| Crystal | Symmetry | Functional | G$_{H}$ [GPa] | Hill-averaged Young's modulus [GPa] | Single-crystal elastic constant C11 [GPa] | Single-crystal elastic constant C12 [GPa] | Single-crystal elastic constant C13 [GPa] | Single-crystal elastic constant C33 [GPa] |
|---|---|---|---|---|---|---|---|---|
| Ca$_{3}$Sn$_{2}$Cu$_{2}$As$_{4}$ | P-3m1 | PET-OMAD-S (machine-learned potential) | 30.76 | 75.68 | 113.6 | 37.03 | 21.49 | 59.47 |
| NaLiSe | P4$_{2}$/mmc | PET-MAD-S 1.6 (machine-learned potential) | 14.07 | 36.42 | 54.04 | 17.71 | 16.77 | 54.68 |